Calculated properties

PBE0-D3(BJ)/SMD//B3LYP-D4 predicts that the aqueous cleavage of the Si-O bond of Si-OH at a corner of the cube Si8O12, whose other corners bear H (a cluster model of SiO2) by HF2⁻ (3 further explicit waters, etchant at 1 mol/L, associative path) (remark: this method missed its lab check) has a Gibbs energy of the reactant complex relative to the separated reactants (25 °C) of 21.4 kJ/mol, a Gibbs energy of the first transition state relative to the separated reactants (Si-F forms, 25 °C) of 58.8 kJ/mol, a Gibbs energy of the first intermediate relative to the separated reactants (adduct, 25 °C) of 41.5 kJ/mol, a Gibbs energy of the second transition state relative to the separated reactants (2 H transfers, 25 °C) of 59.8 kJ/mol, a Gibbs energy of the second intermediate relative to the separated reactants (adduct, 25 °C) of 50.4 kJ/mol and a Gibbs energy of the third transition state relative to the separated reactants (Si-O breaks, 25 °C) of 62.6 kJ/mol.
PBEsol on r2SCAN+rVV10 geometries gives a wurtzite Zn0.67Mg0.33O(0001) film sandwiched between Hf-terminated HfN(111) electrodes under short-circuit conditions (8 cation planes thick, ordered alloy with zigzag chains of the rarer cation, rock-salt HfN strained to fit the film, single domain) (remark: the same calculation in HSE06 missed its lab check; an interface reacted; carriers spilled into the film in r2SCAN+rVV10, so barriers and fields reflect a pinned band edge, not the interface) an electron barrier (interface that the polarization points away from) of -0.30 eV, an electron barrier (interface that the polarization points toward) of -1.01 eV, a hole barrier (interface that the polarization points away from) of 1.93 eV and a hole barrier (interface that the polarization points toward) of 2.65 eV.
HSE06 gives W on Si's site in HfSiO4 (I41/amd) (remark: spin-orbit coupling matters here, and is left out; less sure for a partly filled d or f shell; the host's gap may be too narrow) a transition level above valence band (-1/-4) of 6.19 eV and a transition level below conduction band (-1/-4) of 1.06 eV.
r2SCAN predicts that hafnium-site silicon in ordered Hf0.5Zr0.5O2 (Pc) (net spin 0 μB at charge 0 and 1 μB at charge -1, in a metastable form at charge -1) (remark: it has rearranged away from the named sites; from an extrapolated curve; such barriers missed their lab check, and real ones can be far lower) has a classical capture barrier from the configuration-coordinate curves (electron capture at charge 0) of 0.21 eV and a Marcus capture barrier (electron capture at charge 0) of 0.22 eV.
HSE06 gives Sc on Mg's site next to a vacancy of Mg in MgO (Fm-3m) (in the lowest form on its migration path) (remark: not checked against measurements) a lowest principal value of the elastic dipole (positive if it expands the crystal) (charge -1, Fermi level at the valence band top) of 4.9 eV, a middle principal value of the elastic dipole (positive if it expands the crystal) (charge -1, Fermi level at the valence band top) of 5.9 eV and a highest principal value of the elastic dipole (positive if it expands the crystal) (charge -1, Fermi level at the valence band top) of 6.5 eV.
HSE06-D3(BJ)//r2SCAN+rVV10 with a ωB97M-V cluster correction gives the etch step (*O)2SiF2 + HF(g) + H2O(g) → (*O)SiF3 + *OH + H2O(g) (HF breaking the Si-O back bond, with H2O as the proton's relay; once the site has reacted with 1 HF) on α-cristobalite SiO2(101) surface with 4.9 NH2 groups per nm² (1.63 nm² cell) (remark: r2SCAN+rVV10 missed its lab check on barriers; the surface is metastable, as it has a lower form) an activation barrier (from the adsorbed state) of 1.27 eV, a transition-state energy (relative to the separated reactants) of 0.07 eV and a reverse barrier (from the adsorbed products) of 0.86 eV.
r2SCAN+rVV10 gives the band of the antisymmetric C-H stretch of CH3 bonded to Pt (6 modes per cell) at the reacting site after the step Pt(MeCp)Me3 → C9H15Pt* + H* (Pt(MeCp)Me3 dissociates at a C-H bond of the ring's methyl) on bare (0001)-oriented Ru (1.0 nm² cell) (remark: not checked against measurements; the product may have lower forms) an infrared intensity (per cell, field normal to the surface) of 42 km/mol.
binary-encounter-Bethe (BEB) theory on G0W0 levels//ωB97X-D3(BJ) predicts that gaseous Ge(NH2)(dmamp) (name: amido(1-dimethylamino-2-methyl-2-propoxo)germanium) (remark: this method missed its lab check) has a peak total electron-impact ionization cross section of 28.4 Å².
RPBE + harmonic transition-state theory on rescaled rev-vdW-DF2 geometries and vibrations gives outward diffusion of B at the Si-terminated MnP-type RhSi(011) surface (axes b < a < c, 1.3 B atoms/nm², from its most stable site up to 2.15 Å deep to that on the surface) (remark: not checked against measurements; metastable, as a structure with a displaced host atom lies lower) a log10 of the rate constant in s⁻¹ (200 °C) of 5.9, a log10 of the rate constant in s⁻¹ (300 °C) of 7.1 and a log10 of the rate constant in s⁻¹ (400 °C) of 8.0.
LAK on r2SCAN geometries gives a Zn atom (bonded to 4 O; 2.77 Å from the defect) at an O vacancy (charge +2; the missing O was bonded to 1 Ga and 2 Zn; nearest metals Ga at 2.4 Å, Zn at 2.7 Å, Zn at 2.7 Å, Zn at 2.7 Å and Zn at 2.8 Å) in amorphous Ga-Zn oxide (Ga:Zn = 1:5) (remark: such values missed their lab check; a learned potential made the glass; the sign means little, as η is near 1) a quadrupole coupling C_Q of ⁶⁷Zn of 29.4 MHz.
r2SCAN on r2SCAN+rVV10 geometries gives a C atom (bonded to O and 2 C, and to Ir of the surface; C-O 1.40 Å, C-C 1.44 to 1.50 Å, C-surface Ir 2.19 Å) of intact adsorbed Ir(acac)3 on adsorbate-free Ir (111) facet (coverage 0.63 per nm²) a Bader charge of C (ground state) of 0.46 e, a Bader charge of C (with the core hole, counting its charge) of -0.57 e and an adsorbate's gain of Bader electrons with the core hole (which overstates the charge transfer) of 0.90.
optB86b-vdW on r2SCAN geometries gives germanium diffusion via vacancies in tantalum(III) nitride (TaN) (P-6m2) (on N's site, paired with a vacancy of N) (remark: not checked against measurements; activation energies built on it missed their lab check) a migration barrier (within the (001) plane) of 4.30 eV, a upper bound on the migration barrier (in all three dimensions) of 7.38 eV and a top of the highest hop in which the guest moves (above the lowest guest-vacancy pair) of 3.55 eV.
r2SCAN gives the asymmetric 27.8° grain boundary (2 -8 7)/(-10 4 1) (Σ13) in fcc Cu an excess volume per area of 0.19 Å.
rev-vdW-DF2 predicts that the reaction BHOC(CH3)(CHC(CH3)(O))* → acac* + BH* on Rh(100) (acac: acetylacetonate) (remark: not checked against measurements; a bond is so stretched that an adsorbate may be little more than its pieces) has a reaction energy (each species adsorbed separately) of -0.28 eV.
r2SCAN on HSE06 geometries gives the complex formed by gallium-site iron and a nitrogen self-interstitial in gallium mononitride (GaN) (charge -1, spin 3/2, about Cs symmetry, nucleus: Ga with 4 N at 1.92 to 1.96 Å, 3.06 Å from the atom with the most spin, mean of 2 alike) (remark: the isotropic part lacks core polarization; in a test radical the isotropic part was over 25% off the all-electron value) an isotropic ⁶⁹Ga hyperfine coupling a of 8.90 MHz and an axial ⁶⁹Ga hyperfine coupling b (A∥ = a + 2b) of 0.87 MHz.
PBEsol on HSE06 geometries predicts that the complex formed by aluminum-site beryllium and aluminum-site beryllium in aluminium nitride (AlN) (charge -1, spin 1/2, about Cs symmetry, nucleus: N with 1 Be at 1.73 Å and 3 Al at 1.88 to 1.90 Å, 3.29 Å from the atom with the most spin, mean of 2 alike) has an isotropic ¹⁴N hyperfine coupling a of 1.69 MHz, an axial ¹⁴N hyperfine coupling b (A∥ = a + 2b) of 1.33 MHz, a quadrupole coupling eQVzz/h of ¹⁴N of -0.37 MHz and a net spin on the atom (in its Voronoi cell) of 0.024 electrons.
r2SCAN+rVV10 + spin-orbit coupling gives an adatom of vanadium on free-standing monolayer 2H-WS2 (remark: such values missed their lab check) a transition level above valence band (+2/+1) of -0.60 eV, a transition level below conduction band (+2/+1) of 2.32 eV, a transition level relative to the vacuum level (+2/+1) of -6.33 eV, a transition level above valence band (+1/0) of 0.75 eV, a transition level below conduction band (+1/0) of 0.96 eV and a transition level relative to the vacuum level (+1/0) of -4.97 eV.
r2SCAN gives an interstitial Ir solute atom in hydrogenated amorphous silicon carbonitride SiCN:H (21% H) (charge +1, mean over cells' lowest sites) (remark: the glass is a bond-switching model; the guest binds to a flaw of the glass in some cells) a Bader charge of Ir of -1.12 e and a net spin moment of 0.0 μB.
HSE06 gives Ir on Ti's site in tetragonal SrTiO3 (I4/mcm) (charge +2, spin 3/2, about C1 symmetry, nucleus: O with 1 Ir at 1.89 Å, 1 Ti at 2.12 Å and 2 Sr at 2.67 to 2.77 Å, 1.89 Å from the atom with the most spin, mean of 2 alike) (remark: some of the distortion may be the host's own) a principal ¹⁷O hyperfine value (smallest in size) of 7.29 MHz, a principal ¹⁷O hyperfine value (middle in size) of -11.6 MHz, a principal ¹⁷O hyperfine value (largest in size) of -12.2 MHz and a core-polarization part of the isotropic ¹⁷O hyperfine coupling of 9.84 MHz.
HSE06 predicts that the complex formed by hafnium-site yttrium and the oxygen vacancy in monoclinic hafnium(IV) oxide (P2_1/c) (on the O site with 3 Hf neighbours at a mean 2.08 Å, net spin 1 μB at charge 0 and 0 μB at charge -1) (remark: such barriers missed their lab check, and real ones can be far lower) has a classical capture barrier from the configuration-coordinate curves (electron capture at charge 0) of 0.02 eV and a Marcus capture barrier (electron capture at charge 0) of 0.02 eV.
rev-vdW-DF2//r2SCAN+rVV10 predicts that the etch step (*NH)(*O)Si(OH)2 + H2O(g) → (*NH)Si(OH)3 + *OH (H2O breaking the Si-O back bond, with a neighbouring group of the surface as the proton's relay; once the site has reacted with 1 H2O) on a-Si2N2O with coverages of 1.7 nm⁻² for NH2, 3.4 nm⁻² for OH and 3.4 nm⁻² for NH (at the Si that starts bonded to O at 1.62, O at 1.63, O at 1.66 and N at 1.71 Å, whose 1.66 Å bond breaks, 1.18 nm² cell) (remark: r2SCAN+rVV10 missed its lab check on barriers; its edge-sharing tetrahedra may be unusually reactive; one patch of a glass that a learned potential made; one site of one small amorphous model; the surface is metastable, as it has a lower form) has an activation barrier (from the adsorbed state) of 1.96 eV, a transition-state energy (relative to the separated reactants) of 1.24 eV and a reverse barrier of 0.89 eV.
r2SCAN gives a Ga atom (bonded to 4 O at 1.84 to 1.90 Å) (the higher in coupling of 2 such) in amorphous In-Ga oxide (In:Ga = 1:2) (defect-free, quenched sample 4) (remark: such values missed their lab check; a learned potential made the glass) a quadrupole coupling C_Q of ⁷¹Ga of 17.3 MHz and a field-gradient asymmetry η of 0.28.
r2SCAN+rVV10 predicts that one Ru atom adsorbed on Si(111) with each topmost Si atom capped by a single H (including any reaction with the surface) (remark: this method missed its lab check; an atom lies within the surface; it reacts with the surface, and a lower structure may well be missing) has a binding energy against the free atom (positive if bound) of 4.87 eV.
HSE06 gives N_O with added H near the a-Al2O3/a-In3GaZn2O8 interface (2.4 Å into the amorphous In3GaZn2O8 from interface 1) (remark: one site in one model; the glass itself may hold the carrier; the passivant doesn't stay bonded at the defect; includes a wider rearrangement of the stack; its depth differs with its charge; this method missed its lab check) a transition level above valence band of amorphous In3GaZn2O8 (+5/0) of 1.52 eV.